Computed values

* layered hexagonal (held flat) Al0.67Sc0.33N with Ca on 6.25% of the cation sites and compensating vacancies on 2.08% of the N sites, stress-free, one quasi-random Al29Sc16Ca3N47 cell: LDA (remark: not checked against measurements) ΔE relative to wurtzite 26.1 meV per formula unit
* gaseous ZnMe(NEtMe), name: (ethylmethylamido)(methyl)zinc: CCSD(T)//ωB97X-D3(BJ) (remark: not checked against measurements) VIE 7.55 eV, adiabatic IE 7.36 eV
* hafnium silicate in I41/amd, #141, phosphorus dopant on a silicon site (PSi), charge -1, Cs symmetry, atom: the defect's P, with 3 O and 1 Si as neighbours: PBEsol at r2SCAN's lattice Einstein frequency along the stiffest axis (all other atoms fixed) 707 cm-1
* low-density a-InGaZnO4 (ρ = 5.53 g/cm³), O atom (bonded to 2 In and 1 Zn; 2.84 Å from the defect) at interstitial H (charge +1; as a hydroxyl; nearest metals Ga at 2.3 Å, Zn at 2.6 Å, Zn at 2.7 Å, Ga at 2.9 Å and In at 3.1 Å): r²SCAN (remark: not checked against measurements; a learned potential made the glass; without the cell's charged background, about 0.2 eV higher per unit of positive charge; with the core hole its sign may differ) ΔEB(O 1s, initial state) with respect to the pristine-film O average -0.26 eV, O 1s binding energy shift in the initial-state approximation, relative to the same atom without the defect 0.23 eV
* an isolated pair of neutral Pd and Ba atoms, lowest electronic state found, positive if the Ba end is positive: scalar-relativistic r2SCAN dipole moment at a separation of 0.35 Å 0.65 D, dipole moment at a separation of 0.4 Å 1.47 D, dipole moment at a separation of 0.45 Å 3.49 D, dipole moment at a separation of 0.5 Å 0.84 D, dipole moment at a separation of 0.6 Å -1.65 D, dipole moment at a separation of 0.7 Å 2.25 D
* amorphous Si3N4 with 4.3 NH2 and 4.3 NH per nm², reaction N-H* + HfCl4 → N-HfCl3* + HCl at a full inhibitor layer of benzotriazole (bound by benzotriazole + NH2* → C6H4N3* + NH3; 3.4 per nm²), less one molecule per cell,, 1.16 nm² cell, gas at 10 Pa: transition-state theory on optB88-vdW//r2SCAN+rVV10 (remark: not checked against measurements; from a constrained structure, not a true saddle; its edge-sharing tetrahedra may be unusually reactive; one patch of a glass that a learned potential made; the slab has a lower form; with estimated vibrations) log10 of the first-order rate constant for reaction of the adsorbed species, in s⁻¹, at 250 °C 1.6
* P42/nmc tetragonal HfO2, Er on 12.5% of cation sites, compensating O vacancies on 3.12% of O sites, stress-free, one quasi-random Hf28Er4O62 cell: HSE06 on r2SCAN+rVV10 geometries (remark: not checked against measurements; the tetragonal cell is distorted, and is tetragonal only on average; 4f levels left out) highest occupied energy level vs. that of the polar Pca2_1 polymorph, aligned on the anions 0.01 eV, conduction-band offset relative to the polar Pca21 phase (anion-aligned) 0.60 eV
* clean TiN(100) surface, reaction RuO4 → RuO4* (between the inhibitors) at a full inhibitor layer of benzotriazole (bound by benzotriazole → C6H4N3* + ½ H2; 5.0 per nm²), less one molecule per cell,, 1.78 nm² cell, gas at 10 Pa: transition-state theory on r2SCAN+rVV10 (remark: not checked against measurements; from a constrained structure, not a true saddle; the adsorbed precursor is ionized, so this holds only at about one per cell; the top may be a constrained point on the way into the layer; with estimated vibrations) log10 of the site-normalized net reaction rate in s⁻¹ at 150 °C, with competing channels neglected -2.6, log10 of the site-normalized net reaction rate in s⁻¹ at 250 °C, with competing channels neglected -2.0, log10 of the site-normalized net reaction rate in s⁻¹ at 350 °C, with competing channels neglected -1.6